DFT results

Task: estimate the ωB97X-D3(BJ) result for HfCl2I2 + HI → HfClI3 + HCl (gas-phase protonolysis).
Answer: Hf-I bond length in the first product (bond formed by the reaction) 2.64 Å, Mayer's bond order for the new hafnium-iodine bond in the first-listed product 1.24, Hirshfeld charge of Hf in the first product 0.45 e, interatomic distance R(H-Cl) of the newly created bond in the second product 1.28 Å and MBO of the newly formed H–Cl bond in product 2 0.99

Task: estimate the ωB97X-D3(BJ) result for the gas-phase ligand exchange Hf(N(CH3)2)4 + AlI3 → Hf(N(CH3)2)3I + Al(N(CH3)2)I2.
Answer: Hf-I bond length in the first product (bond formed by the reaction) 2.74 Å, Mayer's bond order for the new hafnium-iodine bond in the first-listed product 0.99, Hirshfeld charge of Hf in the first product 0.60 e, interatomic distance R(Al-N) of the newly created bond in the second product 1.76 Å, MBO of the newly formed Al–N bond in product 2 1.26 and Hirshfeld partial charge q(Al) in the second product 0.43 e

Task: estimate the ωB97X-D3(BJ) result for the gas-phase formation of HfH3I and BH2I from HfH2I2 and BH3 via ligand exchange.
Answer: R_Hf–I (reacting bond in reactant 1) 2.65 Å, MBO of the reacting Hf–I bond in reactant 1 1.20, Hirshfeld atomic charge on hafnium in reactant 1 0.55 e, B–H bond length (reacting bond, second reactant) 1.20 Å, Mayer bond order of the reacting B-H bond in the second reactant 0.98 and charge on the boron centre in the second reactant by Hirshfeld partitioning 0.18 e